Computed values

crystal  system  method  remark  energy required to break the bond at T = 0 K [eV]
gas-phase dissociation Ti(OMe)3(OSiMe3) → Ti(OMe)2(OSiMe3) + OCH3  -  ωB97M-V//ωB97X-D3(BJ)  not checked against measurements  3.88
gas-phase dissociation CrCp(OH) → CrCp + OH  -  PBE0-D3(BJ)//ωB97X-D3(BJ)  not checked against measurements  4.38
gas-phase dissociation HfCl3(hmds) → HfCl2(hmds) + Cl  hmds: bis(trimethylsilyl)amido  B2GP-PLYP-D3(BJ)//ωB97X-D3(BJ)  not checked against measurements  5.31
gas-phase dissociation InCp3 → InCp2 + Cp  -  r2SCAN-D4//ωB97X-D3(BJ)  not checked against measurements  1.90
gas-phase dissociation MoO2(NH2)(iPr-amd) → MoO2(iPr-amd) + NH2  iPr-amd: N,N'-diisopropylacetamidinato  B2GP-PLYP-D3(BJ)//ωB97X-D3(BJ)  not checked against measurements  2.94
the gas-phase dissociation LaCl3(thf) → LaCl2(thf) + Cl  thf: tetrahydrofuran  r2SCAN-D4//ωB97X-D3(BJ)  not checked against measurements  5.54
gas-phase dissociation CrO2(OH)(OtBu) → CrO2(OH) + OtBu  -  r2SCAN-D4//ωB97X-D3(BJ)  not checked against measurements; the double hybrid and the other functionals disagree  3.50
the gas-phase dissociation Zr(OMe)4(SMe2) → Zr(OMe)3(SMe2) + OCH3  -  B2GP-PLYP-D3(BJ)//ωB97X-D3(BJ)  not checked against measurements  4.91